Calculated properties

At the r²SCAN level, an In atom (bonded to 5 O; to 6 O without the defect; 2.30 Å from the defect) at an O vacancy (charge +2; the missing O was bonded to 2 In and 1 Ga; nearest metals In at 2.2 Å, In at 2.3 Å, Ga at 2.8 Å, Ga at 3.3 Å and Ga at 3.5 Å) in amorphous indium gallium oxide with an atomic In:Ga ratio of 1:2 (remark: such values missed their lab check, which had only other elements; a learned potential made the glass; includes a lasting rearrangement of the glass) shows a quadrupole coupling constant C_Q of ¹¹⁵In of 252 MHz and an electric field gradient asymmetry parameter of 0.81.

According to r²SCAN, an In atom (bonded to 4 O and 1 H; to 5 O without the defect; 1.84 Å from the defect) at an O vacancy holding one H (charge +1; as H on metal; the missing O was bonded to 2 In and 1 Ga; nearest metals In at 1.9 Å, Ga at 2.0 Å, In at 2.5 Å, In at 3.4 Å and In at 3.4 Å) in amorphous indium gallium oxide with an atomic In:Ga ratio of 2:1 (remark: such values missed their lab check, which had only other elements; a learned potential made the glass) has a quadrupole coupling constant C_Q of ¹¹⁵In of -282 MHz and an electric field gradient asymmetry parameter of 0.82.